{"compound": "amorphous InZnO_x (In/Zn = 1/1)", "system": "In atom (neighbours O at 2.05, 2.08, 2.14, 2.19 and 2.29 Å; nearest metal Zn at 2.97 Å; 2.9 Å from the defect) at interstitial H (charge 0; as H on metal; nearest metals Zn at 1.8 Å, Zn at 1.8 Å, In at 2.9 Å, In at 3.0 Å and Zn at 3.2 Å)", "method": "LAK on r²SCAN geometries", "remark": "a learned potential made the glass; the structure isn't a minimum in HSE06; this form is never the stable one in HSE06", "s-projected atomic spin population (PAW sphere) [electrons]": -0.002, "p-electron spin moment of the atom within its PAW sphere [electrons]": -0.003, "d-orbital spin population in the atom's PAW sphere [electrons]": 0.000}
{"compound": "amorphous InGaZnO_x (In/Ga/Zn molar ratio 1/1/4)", "system": "O atom (neighbours Ga at 1.85 Å (which has 4 O), Zn at 1.93 Å (4 O), Zn at 1.95 Å (3 O); 3.22 Å from the defect) at an O vacancy (charge +1; the missing O was bonded to 4 Zn; nearest metals Zn at 1.8 Å, Zn at 1.9 Å, Zn at 2.0 Å, Zn at 2.3 Å and Ga at 3.5 Å)", "method": "r²SCAN", "remark": "a learned potential made the glass; this form is never the stable one in HSE06", "s-projected atomic spin population (PAW sphere) [electrons]": 0.002, "p-electron spin moment of the atom within its PAW sphere [electrons]": 0.049}